Simulation summary

Crystal; Theory; Result
S migration along Si⁴⁺-N-Si⁴⁺ (N substituting for O) in amorphous SiO2 (model B, across site 1, Si-O-Si angle 114°) under -2.1% strain; HSE06 (VASP, on relaxed structures, cutoff ev: 600, fock grid: Normal, force limit: 0.02); activation barrier E_a for the diffusion jump 0.66 eV
C-doped Cu Σ5(210) grain boundary (interstitial site 3, 2× cell); HSE06 (our DFT code, on a learned potential's structure, coarse mesh); "GB segregation energy E_seg per defect -0.85 eV; interfacial energy of the grain boundary 0.38 J/m^2"
antimony dopant replacing silicon at site 2 of atomic plane 2 (coordinated by 4 Si) at the interface between silicon and amorphous Ti0.33Si0.67, sample 4; DFT (r2SCAN); "dopant-induced volume change 4.22 Å³; residual energy after dopant removal 0.00071 eV; size of the volume change retained after the dopant is taken out 0.0081 Å³"
P in a void of the film (site 1, with 1 Ti, 2 Ge and 4 Si as neighbours) at a contact of amorphous Ti0.50(Si,Ge)0.50 on Si0.5Ge0.5, sample 14; r2SCAN (our DFT code, on VASP's structure); "segregation energy with respect to a bulk site 1.01 eV; change in n-type Schottky barrier height 0.02 eV"
2-fold supercell of a Σ3(111) molybdenum grain boundary containing a monovacancy at the most compressed site; DFT (r2SCAN); "GB segregation energy E_seg per defect -1.76 eV; interfacial energy of the grain boundary 2.65 J/m^2; excess volume V_ex 0.300 Å; specific resistance γ_R 0.828 fΩ m²"
In in a void of the film (site 3, with 2 Ti and 8 Ge as neighbours) at a contact of amorphous Ti0.50Ge0.50 on Ge, sample 2; a tunnelling model on HSE06 + SOC; log10 of the specific contact resistivity in Ω·cm² -8.94
substitutional sulfur impurity at the amorphous-Ti0.50Si0.50-on-Si contact (sample 13, atomic plane 1, Si site 2, first shell of 2 Ti and 3 Si); r2SCAN (VASP, unrelaxed, k points: 4); "segregation energy with respect to a bulk site -1.15 eV; change in n-type Schottky barrier height -0.197 eV"
CO elimination from F(H3SiO)2Si–OCF; ωB97M-V (Psi4, def2-TZVPD); ΔE -2.244 eV
oxygen chemisorbed on a one-atom-thick iridium overlayer on the (111) face of copper at +6 percent strain; PET-MAD (a learned potential); "E_ads(O) at 1/4 ML -3.48 eV; E_ads(O) from 1/4 to 1/2 ML -2.66 eV; differential O adsorption energy from 1/2 to 1 ML -0.85 eV; frequency of the oxygen vibration normal to the surface at 1/4 ML coverage 563 cm⁻¹"
tin dopant replacing silicon at site 3 of atomic plane 3 (coordinated by 4 Si) at the interface between silicon and amorphous Ni0.50Si0.50, sample 4; r2SCAN (VASP, relaxed); "segregation energy with respect to a bulk site -0.12 eV; change in n-type Schottky barrier height -0.018 eV; dopant-induced volume change 7.47 Å³"
sulfur impurity in a cavity of the amorphous Ti0.62(Si,Ge)0.38 overlayer at its contact with the Si0.5Ge0.5 substrate (site 1, neighbouring 4 Ti, 2 Ge and 1 Si, sample 4); r2SCAN (our DFT code, on VASP's structure); "segregation energy with respect to a bulk site -2.54 eV; change in n-type Schottky barrier height 0.043 eV"
Sn for Ge in plane 1 (site 3, with 1 Ti, 2 Ge and 1 Si as neighbours) at a contact of amorphous Ti0.33(Si,Ge)0.67 on Si0.5Ge0.5, sample 2; DFT (r2SCAN); "dopant-induced volume change 4.20 Å³; residual energy after dopant removal -0.0013 eV; size of the volume change retained after the dopant is taken out 0.10 Å³"
a Σ13(320) grain boundary in Cu; LDA (Quantum ESPRESSO, on a learned potential's structure, mesh ang: 45); interfacial energy of the grain boundary 0.934 J/m^2
Σ = 7 (0001) twist boundary in ruthenium with O occupying interstice 1 and S replacing the Ru atom at the roomy site; DFT (r2SCAN); "GB segregation energy E_seg per defect -1.67 eV; interfacial energy of the grain boundary -0.0200 J/m^2; excess volume V_ex 0.476 Å; specific resistance γ_R 0.704 fΩ m²"
phosphorus atom moving along the Si⁰–Si³⁺–O pathway in model A of the interface between (001) silicon and SiO2 (entry 2, with Si–Si distance 2.33 Å and Si–O–Si angle 124°); hybrid DFT (HSE06); defect formation energy relative to the atom in c-Si 1.63 eV
Si hopping along Si³⁺-O-Si⁴⁺ at a Si(110)/SiO2 interface, model D (across 28: Si-O-Si 158°); HSE06 (CP2K, on relaxed structures); site energy difference (final site minus initial site) 0.08 eV